Simulation summary

A neutral H interstitial (Hᵢ) in Ir₂Ga (space group P2/m) (24-atom supercell, Ga-rich conditions) was studied in r²SCAN+SOC (remark: doubtful: it includes the strain energy of another functional's geometry), where its defect formation energy equals 0.72 eV. A neutral Al-site vacancy (V_Al) in In₇Al (space group Fm-3m) (32-atom supercell, Al-rich conditions) was studied in MACE-MPA-0 (machine-learned potential), where its defect formation energy equals -0.18 eV. A neutral W-site vacancy (V_W) (site 2 of 3) in TaW₆Mo (space group Cmmm) (pure-element reservoirs, 32-atom supercell) was studied in r²SCAN+rVV10, where its defect formation energy equals 3.91 eV. Within HSE, a neutral B interstitial (Bᵢ) in YNiGe (space group Pnma) (pure-element reservoirs, 24-atom supercell) (remark: doubtful: it includes the strain energy of another functional's geometry) is found to have a defect formation energy of 1.09 eV. Within GGA-PBEsol, a neutral Sb antisite on the As site (Sb_As) (site 5 of 6) in In₈PAs₆Sb (space group Cm) (pure-element reservoirs, 32-atom supercell) (remark: doubtful: it relaxed to a cell whose proportions differ from the given one's by over 8%) is found to have a defect formation energy of 0.38 eV. Within LDA, a neutral Cd antisite on the In site (Cd_In) (site 2 of 2) in CdIn₂SnO₆ (space group R3) (pure-element reservoirs, 30-atom supercell) (remark: doubtful: it includes the strain energy of another functional's geometry) is found to have a defect formation energy of 3.02 eV. A neutral Ag-site vacancy (V_Ag) in Au₅Ag₄Zn₄ (space group P-1) (pure-element reservoirs, 26-atom supercell) was studied in r²SCAN, where its defect formation energy equals 0.50 eV. Within GGA-PBEsol, a neutral Zn antisite on the Ga site (Zn_Ga) (next to 2 N) in Zn₃Ga₂Si₃N₈ (space group Cmm2) (pure-element reservoirs, 32-atom supercell) (remark: doubtful) is found to have a defect formation energy of 1.28 eV. A neutral I interstitial (Iᵢ) in Li₂TlI₃ (space group P-4m2) (pure-element reservoirs, 48-atom supercell) was studied in r²SCAN+rVV10, where its defect formation energy equals 0.91 eV. A neutral Hg antisite on the Zn site (Hg_Zn) (site 2 of 3) in Hg₃Zn₃SeTe₅ (space group Pm) (pure-element reservoirs, 24-atom supercell) was studied in optB88-vdW (remark: doubtful: it includes the strain energy of another functional's geometry), where its defect formation energy equals 1.13 eV. A neutral Hf vacancy (next to 6 Se) in Hf3Zr2S6Se4 (space group P3m1) (45-atom cell, from the pure elements) was studied in r²SCAN+rVV10 (remark: doubtful: it includes the strain energy of another functional's geometry), where its defect formation energy equals 8.13 eV. Within BEEF-vdW, a neutral Mg-site vacancy (V_Mg) in Mg₂Au₉Zn (space group P4/mmm) (pure-element reservoirs, 24-atom supercell) (remark: doubtful: it includes the strain energy of another functional's geometry) is found to have a defect formation energy of 1.36 eV. A neutral B interstitial (Bᵢ) in CaCu₂Ge (space group P6₃/mmc) (pure-element reservoirs, 32-atom supercell) was studied in r²SCAN, where its defect formation energy equals 1.50 eV. Within GGA-PBEsol, a neutral Sn-site vacancy (V_Sn) in Cd₅Sn₃Se₈ (space group R-3m) (pure-element reservoirs, 32-atom supercell) is found to have a defect formation energy of 0.88 eV. A neutral Ni vacancy (next to 10 Co, 1 Ni and 1 Pd) in Co11Pd3Ni2 (space group Pm) (32-atom cell, from the pure elements) was studied in r²SCAN, where its defect formation energy equals 1.73 eV. A neutral S-site vacancy (V_S) in Pb₄SSe₂Te (space group P-1) (pure-element reservoirs, 32-atom supercell) was studied in r²SCAN (remark: doubtful), where its defect formation energy equals 2.42 eV.